Calculated properties

r2SCAN+rVV10 gives K$_2$Nb$_3$Br$_9$ (space group C2/m) a calculated density of 4.41 g/cm^3, a decomposition energy ΔE$_d$ (compound minus competing phases) of -8 meV atom⁻¹ and an E$_{coh}$ of 3.86 eV atom⁻¹. hybrid DFT (HSE06) predicts that defect chalcopyrite Hg$_2$SnSe$_4$ (space group I-4) has a calculated direct band gap of 1.09 eV, a calculated density of 6.78 g/cm^3 and a decomposition energy ΔE$_d$ (compound minus competing phases) of -3 meV atom⁻¹. In experiments on it, the density is 7.03 g/cm³ (thiogallate (defect chalcopyrite), directly measured density). r2SCAN+rVV10 gives a (112)-oriented surface of chalcopyrite MgSnSb$_2$ a surface energy σ of 0.60 J m-2. DD-RSH-CAM with spin-orbit coupling predicts that InGeTe$_3$ (space group P-31m) has a calculated bandgap difference (lowest direct − fundamental, DD-RSH-CAM) of 0.14 eV. DFT (r2SCAN) gives the (311) surface of MgFe2O4 (space group Fd-3m) (remark: may be polar) a surface energy σ of 1.36 J m-2. DFT (r2SCAN) gives a (110)-oriented surface of Ba$_8$Sr$_8$Ti$_{15}$SnO$_{48}$ (space group I4mm) a surface energy σ of 1.17 J m-2. DFT (PBEsol) gives a (100)-oriented surface of AuCu3-type YPd$_3$ a surface energy σ of 1.80 J m-2. DFT (r2SCAN) gives TiAsTe (space group Immm) a net spin moment of 0.00 Bohr magnetons per atom.